DFT-r2SCAN run on monoclinic Sc3MgNi2Si4 [No. 8] finished: bulk modulus = 116 GPa